First-principles data

crystal, symmetry, case, functional, remark, result
a 3-atom Ru cluster on α-cristobalite SiO2(101) with 2.4 OSiMe3 and 2.4 OH per nm², -, "lowest form found, unreacted with the surface", PBEsol, the same calculation in r2SCAN+rVV10 missed its lab check; may include a change of the surface itself; an atom lies within the surface; rests on an intact structure that is metastable against reacting with the surface; the flat form isn't level, "per-atom dissociation energy of the supported cluster into isolated adatoms 1.80 eV; adatom detachment energy (one atom, final state an isolated adatom) 3.39 eV; energy per atom relative to the bulk metal 4.25 eV; Eb = (E_slab + n E_atom − E_cluster/slab)/n 3.52 eV"
Ga-Zn-O in the amorphous phase (Ga:Zn at. ratio 1:5), -, "Zn atom (bonded to 4 O at 1.96 to 2.06 Å), melt-quench model no. 3, without defects", LAK on r2SCAN geometries, such values missed their lab check; a learned potential made the glass, ⁶⁷Zn quadrupole coupling C_Q (eQV_zz/h) -19.4 MHz
tetragonal Si2 W1, "I4/mmm, no. 139", V_W defect, PBEsol + dilute-defect thermodynamics, the same calculation in r2SCAN missed its lab check on diffusion in compounds; may not be converged with the cell's size, effective formation energy at 300 °C in the stoichiometric crystal 2.00 eV; Arrhenius formation energy at 300 °C in Si-rich material (0.2 at.% excess Si) 0.00 eV; Arrhenius formation energy at 300 °C in W-rich material (0.2 at.% excess W) 5.26 eV
second activated complex formed as H3PO4 splits the silicon–oxygen bond of SiF3-OSiH3 (a cluster mimicking SiO2) in aqueous solution, -, "6 further explicit waters, etchant at 1 mol/L, associative path; at this point: Si-O forms", B3LYP-D4/C-PCM, -, Si–O distance to the leaving group 1.675 Å; absolute value of the imaginary frequency 86 cm-1; Si···O distance for the bond being formed 3.160 Å; entering group–reaction centre–leaving group angle 76 degrees
adatom-bearing Ni(111), -, "reaction Ni(CH3COO)2* → Ni(CH3COO)2(g) at the added Ni atom (originally bonded to 3 Ni), in-plane supercell area: 1.30 nm2", r2SCAN+rVV10, not checked against measurements; a structure isn't fully relaxed; another spin state is close in energy, ΔE_des of the etch product 3.12 eV
ferroelectric LiTaO3, "R3c, no. 161", Re_Ta defect, DD-RSH-CAM, this charge state isn't settled, "shortest Re–O bond length, q = -1 1.99 Å; Δr(Re) from the lattice site, q = -1 0.09 Å; shortest Re–O bond length, q = -2 2.01 Å; Δr(Re) from the lattice site, q = -2 0.11 Å; shortest Re–O bond length, q = -4 2.00 Å; Δr(Re) from the lattice site, q = -4 0.12 Å"
gas-phase dissociative attachment (e + TiCl3(OAc) → OAc + TiCl3⁻), -, -, CCSD(T)//ωB97X-D3(BJ), not checked against measurements; some of this molecule's thresholds have a large triples correction, thermochemical threshold at 0 K 2.37 eV
bare AlN(10-10), -, "C atom (bonded to 3 H and N; one of 8 alike) of intact adsorbed Hf(NMe2)4, coverage 0.59 per nm²", r2SCAN on r2SCAN+rVV10 geometries, "partly dissociated, with a bond stretched by over 18%", "Bader charge on C in the ground state 0.39 e; final-state Bader charge of C, including the core-hole charge -0.74 e; Bader electrons gained by the adsorbate upon core-hole creation (overestimates the charge transfer) 0.21; CLS_max − CLS_min for C 1s over like atoms (initial state) 0.90 eV"
alpha-Al2O3, R-3c, "F on O's site next to a vacancy of O, net spin 0 μB at charge -1 and 1 μB at charge -2", r2SCAN, "a lower electronic state was found; the same atoms are lower as another defect; from an extrapolated curve; such barriers missed their lab check, and real ones can be far lower", classical barrier for electron capture at charge state -1 (configuration-coordinate diagram) 0.34 eV; Marcus barrier for conduction-band electron capture by the -1 charge state 0.34 eV
"Pca2₁ ZrO2 with 6.25% Ba on cation sites, compensated by vacancies on 3.12% of O sites", -, "(111) film, -2% biaxial strain, Zr30Ba2O62 SQS cell, homogeneous polarization switching via Pbcm with O crossing the cation planes", r2SCAN, not checked against measurements, "ferroelectric switching barrier 106.4 meV per formula unit; energy offset of the reversed-polarization state from the starting state, without dopant migration -2.9 meV per formula unit; spontaneous polarisation along c, taken as half the switched charge 59.7 μC cm⁻²"
zinc-blende GaAs, F-43m, "As on Ga's site next to B on Ga's site, charge +1, spin 1/2, about Cs symmetry, nucleus: As with 1 B at 2.14 Å and 3 Ga at 2.49 Å, 3.43 Å from the atom with the most spin", r2SCAN on HSE06 geometries, -, quadrupole coupling constant e²qQ/h of ⁷⁵As 33.2 MHz; atomic spin population (Voronoi partitioning) 0.020 electrons
gaseous Ga(OH)(Me-amd)2, -, "name: bis(N,N'-dimethylacetamidinato)(hydroxo)gallium", binary-encounter-Bethe (BEB) theory on G0W0 levels//ωB97X-D3(BJ), not checked against measurements, total electron ionization cross section at 50 eV 34.6 Å²; total electron ionization cross section at 70 eV 36.9 Å²; total electron ionization cross section at 100 eV 36.2 Å²; total electron ionization cross section at 200 eV 29.3 Å²; total electron ionization cross section at 500 eV 17.7 Å²; total electron ionization cross section at 1000 eV 10.9 Å²
"reactant-side complex (gas-phase protolysis, Ta(NH2)2Cl3 + NH3 → Ta(NH2)3Cl2 + HCl)", -, singlet state, ωB97X-D3(BJ), -, distance between the Ta and Cl atoms whose bond is broken in the reaction 2.37 Å; Ta–Cl Mayer BO (bond cleaved in the reaction) 1.01; distance between the H and N atoms whose bond is broken in the reaction 1.02 Å; H–N Mayer BO (bond cleaved in the reaction) 0.96; d(Ta–N) for the bond formed by the reaction 2.35 Å; Mayer bond order of the Ta–N bond formed in the reaction 0.42
hexagonal Al1 C1 V2, "P63/mmc, no. 194", diffusion of interstitial platinum, r2SCAN, not checked against measurements, activation energy for migration within the (001) plane 0.34 eV; upper-bound activation energy for migration in three dimensions 9.88 eV; dissolution energy of Pt at the rate-limiting saddle point (reference: bulk platinum) 2.00 eV
Ga-Zn-O in the amorphous phase (Ga:Zn at. ratio 1:1), -, "Ga atom (bonded to 4 O; 3.96 Å from the defect) at interstitial H (charge -1; as H on metal; nearest metals Zn at 1.6 Å, Zn at 2.0 Å, Zn at 3.2 Å, Ga at 3.2 Å and Zn at 3.5 Å)", HSE06 on r2SCAN geometries, such values missed their lab check; a learned potential made the glass; usually not the lowest form at this charge, ⁷¹Ga quadrupolar coupling constant C_Q -22.7 MHz
the gas-phase silylation TaBr5 + Si2Cl6 → Ta(SiCl3)Br4 + SiBrCl3, -, -, ωB97X-D3(BJ), an atom bridges the metal and another atom in the product, "ΔrS(298 K, 1 bar) 5.6 J/(mol K); zero-point energy correction to the reaction enthalpy 0.5 kJ/mol"
vapor-phase conversion of Sc(CH3)2Cl and Al(CH3)3 into Sc(CH3)3 and Al(CH3)2Cl by exchange of ligands, -, -, ωB97X-D3(BJ), -, "ΔrS(298 K, 1 bar) 13.9 J/(mol K); zero-point energy correction to the reaction enthalpy -4.2 kJ/mol"
the gas-phase abstraction Hf(CH3O)4 + O → Hf(CH3O)3(HCHO) + OH, -, -, transition-state theory with Eckart tunneling on r2SCAN-D4//ωB97X-D3(BJ), "not checked against measurements; overstated, as the saddle lies below the reactants", "log10 k at 100 °C (high-pressure limit, k in cm³ molecule⁻¹ s⁻¹) -9.2; log10 k at 200 °C (high-pressure limit, k in cm³ molecule⁻¹ s⁻¹) -9.2; log10 k at 300 °C (high-pressure limit, k in cm³ molecule⁻¹ s⁻¹) -9.2; log10 k at 400 °C (high-pressure limit, k in cm³ molecule⁻¹ s⁻¹) -9.1"
amorphous Ga2O3, -, "O atom (bonded to 3 Ga; 3.68 Å from the defect) at interstitial H (charge -1; as H on metal; nearest metals Ga at 1.5 Å, Ga at 2.6 Å, Ga at 3.4 Å, Ga at 3.4 Å and Ga at 3.5 Å)", HSE06 on r2SCAN geometries, such values missed their lab check; a learned potential made the glass; usually not the lowest form at this charge, C_Q(¹⁷O) 5.44 MHz
orthorhombic Co2 Si1, "Pnma, no. 62", "Co lattice sites left vacant at random, 9% Co-site defects, equivalent to 6.2 in every 100 lattice sites, spins initialized ferromagnetically, lattice vibrations neglected, direction-averaged", PBEsol + Kubo-Greenwood, "may be somewhat high, as the method gives the perfect crystal a resistivity too; unreliable and perhaps mostly an artifact, as the method gives even the perfect crystal a sizable resistivity; the host has few or slow carriers, so it may be off severalfold; any ferromagnetism of this host is weak, and may not be real", residual electrical resistivity of the up-spin subband alone (initial moments taken as spin up) 260 μΩ·cm; residual electrical resistivity of the down-spin subband alone (initial moments taken as spin up) 310 μΩ·cm
cubic ordered InAs0.25P0.75, "P-43m, no. 215", "Ag_i defect, alloy with an ordered atomic arrangement", r2SCAN+rVV10, -, silver Bader net charge at a total defect charge of +1 0.15 e
gaseous AlEt, -, name: ethylaluminium, G0W0@ωB97X-D3(BJ)//ωB97X-D3(BJ), not checked against measurements, "ionisation energy of occupied level 2, counted from the highest, degenerate levels grouped 11.5 eV; ionisation energy of occupied level 3, counted from the highest, degenerate levels grouped 12.5 eV; ionisation energy of occupied level 4, counted from the highest, degenerate levels grouped 12.8 eV; ionisation energy of occupied level 5, counted from the highest, degenerate levels grouped 14.8 eV; ionisation energy of occupied level 6, counted from the highest, degenerate levels grouped 15.1 eV; ionisation energy of occupied level 7, counted from the highest, degenerate levels grouped 20.0 eV"
(001)Si/Si3N4 structure, -, N atom (bonded to 3 Si at 1.72 to 1.78 Å; 4.2 Å from the defect's centre; 0.3 Å into the amorphous Si3N4 from the interface) at a Si vacancy (charge -1; spin moment 1 μB; 3.8 Å into the Si from the interface) in a stack, r2SCAN ΔSCF on HSE06 geometries, atoms' shifts narrowly missed their lab check; one small model of the interface; the mean of any spin-split line; atoms move off their sites, N 1s binding energy shift relative to the average inside the defect-free amorphous Si3N4 -0.84 eV
Al(CH3O)(CH3)/D0_23-ZrAl3(110) (Al-terminated), -, -, RPBE//rev-vdW-DF2, the same calculation in rev-vdW-DF2 missed its lab check, "E_f (vs. Al(s), CH4(g), H2O(g), H2(g)) 0.23 eV"
"intermediate in the aqueous cleavage of the Si-Si bond of SiH(OH)-Si on an edge of a ten-atom cage cut from silicon and capped with H, as on a (100) face (a cluster model of silicon) by water (helped by NH3)", -, "3 further explicit waters, etchant at 1 mol/L, direct path with no adduct; at this point: with the bond broken and a new group on the center", ωB97M-V/SMD//B3LYP-D4, -, IAO charge on the central Si atom 1.22 e; IAO-derived partial atomic charge on the Si being displaced -0.41 e
cubic Al2 Pt1, "Fm-3m, no. 225", "fluorite type, uniaxial deformation normal to (111), transverse strains held at zero", r2SCAN, -, deformation energy ΔE at 1.2% strain in tension 1.6 meV/atom; deformation energy ΔE at 3% strain in tension 9.7 meV/atom; deformation energy ΔE at 6% strain in tension 36.5 meV/atom; deformation energy ΔE at 9% strain in tension 78.2 meV/atom; deformation energy ΔE at 12% strain in tension 131.9 meV/atom; deformation energy ΔE at 15% strain in tension 194.7 meV/atom
cubic Mg1 O1, "Fm-3m, no. 225", "Ga_Mg-Li_Mg, charge -1, spin 1/2, about C2v symmetry, nucleus: O with 1 Ga at 2.03 Å, 4 Mg at 2.07 to 2.10 Å and 1 Li at 2.21 Å, 2.03 Å from the atom with the most spin, mean of 2 alike", DD-PBE0 on HSE06 geometries, this charge is never the stable one, isotropic hyperfine parameter a for ¹⁷O -107 MHz; ¹⁷O anisotropic hfi parameter (A∥ − a)/2 -10.4 MHz; CQ(¹⁷O) -2.12 MHz; atomic spin population (Voronoi partitioning) 0.067 electrons
V_O+OH defect near the interface of a Si4O5N2 layer on Si(001), -, "d_int = 0.3 Å (in a-Si4O5N2, from interface #1)", HSE06, one site in one model; shallow levels aren't counted; a lower structure may be missing; a nearby site is lower; a lower state of another sort isn't counted; its depth differs with its charge, equilibrium charge state at EF = E_VBM of Si 1 e; stable charge q with the Fermi energy at the bottom of the Si conduction band -1 e
wurtzite GaN, "P63mc, no. 186", "F_N-Mn_Ga, charge +1, spin 5/2, about Cs symmetry, nucleus: Ga with 4 N at 1.92 to 1.96 Å, 3.08 Å from the atom with the most spin, mean of 2 alike", r2SCAN on HSE06 geometries, "the sign means little, as η is near 1", nuclear quadrupole coupling constant (NQCC) of gallium-69 -5.43 MHz
single-layer h-BN, -, "reaction H2O → OH* + H* (dissociative adsorption), computational cell spanning 1.35 nm^2", RPBE//r2SCAN+rVV10, r2SCAN+rVV10 missed its lab check on barriers, "forward barrier from the adsorbed state 1.69 eV; TS energy relative to isolated reactants 1.72 eV; reverse activation barrier Ea,r 0.30 eV; maximum cumulative rise in energy from any state to a later one on the reaction profile, net of any dips 1.72 eV"
bare Cu(111), -, "reaction SiHMe3 → SiMe3* + H* (dissociative adsorption), 0.88 nm² cell", r2SCAN+rVV10, -, d(Si–H) at the TS (bond cleaved) 1.82 Å; lower bound on the size of the imaginary frequency along the reaction coordinate at the TS 203 cm-1
hexagonal La2O3, "P-3m1, no. 164", "Al_La-Al_La, charge 0, atom: O with 2 Al at 1.81 to 1.86 Å and 2 La at 2.56 to 2.57 Å, 1.8 Å from the defect", r2SCAN ΔSCF, such values missed their lab check, "O 1s binding energy shift with respect to the corresponding site in the pristine bulk 1.30 eV; O 1s XPS chemical shift vs. the mean of all oxygen sites in the defect-free crystal 1.43 eV; O 1s BE shift due to initial-state effects, relative to the same lattice site in the pristine bulk 0.57 eV; core-hole screening component of the oxygen 1s XPS chemical shift vs. the same crystallographic site in the defect-free crystal 0.73 eV"